## monoclinic ZrO2, space group P21/c, doped with holmium (12.5% of cation sites) and containing 3.12% compensating oxygen vacancies, stress-free, one quasi-random Zr28Ho4O62 cell
r²SCAN results
remark: not checked against measurements
one third of the trace of the optical dielectric tensor: 4.70

## β-Si3N4(10-10) with 4.5 NH2 and 4.5 NH per nm², band of the N-H stretch of NH bonded to two Si (2 modes per cell) at the reacting site after the step N-H* + HfCl4 → N-HfCl3* + HCl, 1.3 nm² cell
GGA-PBEsol results
remark: such values missed their lab check in r2SCAN+rVV10; the product may have lower forms
intensity-weighted harmonic frequency ΣI_iω_i/ΣI_i: 3439 cm-1

## hydroxylated monoclinic HfO2(-111), with 2.3 terminal OH, 2.3 bridging OH and 2.3 H2O per nm², F atom (bonded to 2 Hf of the surface) of reacted XeF2 (split into Xe (with no bond to the surface) and 2 × F (on Hf)), coverage 0.76 per nm²
PBEsol ΔSCF on r2SCAN+rVV10 geometries results
remark: its lab check passed, but had no case like this; other products may be lower
F 1s binding energy (referenced to the vacuum level of the adsorbate-free surface, calibrated to one measured line): 689.56 eV

## zinc-blende SiC, gold in an interstitial position
HSE06 results
remark: a lower state may be missing; the guest may have taken a host atom's site; this method missed its lab check on levels
emission bandwidth at 300 K for electron capture by a center of charge +2: 0.37 eV

## α-cristobalite SiO2(101) with 4.9 single silanols per nm², band of the Si-O stretch of OH bonded to Hf and Si (one mode per cell) at the reacting site after the step Hf-O-H* + SiH(NMe2)3 → Hf-O-SiH(NMe2)2* + HNMe2 (earlier: HfCl4 binds at O-H and loses Cl as HCl, then H2O replaces the grafted group's Cl with OH, releasing HCl (three times)), 1.6 nm² cell
r2SCAN+rVV10 results
remark: not checked against measurements; the product may have lower forms
IR intensity per cell with the field normal to the surface: 43 km/mol

## corundum (Al2O3), complex of a germanium-for-aluminum substitution and a carbon-for-oxygen substitution, charge 0, spin 1/2, about C1 symmetry, nucleus: O with 1 Ge at 1.89 Å and 3 Al at 1.89 to 1.97 Å, 2.92 Å from the atom with the most spin
HSE06 results
net p-electron spin within the atom's projector augmented-wave sphere: 0.013 electrons

## pristine (110) face of RuAl, ordered monolayer of the carboxylic acid C13H10O2 (R-COOH → RCOO* + ½ H2, R = biphenyl-4-yl), 3.19 molecules per nm², 2 per cell
rev-vdW-DF2 results
remark: not checked against measurements; r2SCAN+rVV10's magnetism here may be an artefact
energy of reaction per attached molecule starting from the unfunctionalised substrate and the gas (negative if downhill): -1.87 eV
SAM formation energy per area vs the unfunctionalized surface and gas-phase precursor (favorable when negative): -6.0 eV/nm²
work function of the bare surface: 4.96 eV

## bare, unpassivated (100) TiN, Br atom (in Br3Si; bonded to Si) of reacted SiBr4 (split into Br3Si (on Ti) and Br (on Ti)), coverage 0.86 per nm²
r2SCAN ΔSCF on r2SCAN+rVV10 geometries results
remark: not checked against measurements; other products may be lower; a charge-transfer final state, so the main line may lie higher
BE(Br 3d5/2) + Φ(adsorbate-free surface) − BE(Br 3d5/2, Br bonded to Si in SiBr4 gas): -4.01 eV
Br 3d5/2 BE shift due to final-state effects, referenced to Br bound to Si in SiBr4 vapor (WF of the adsorbate-free surface added to the BE): -1.85 eV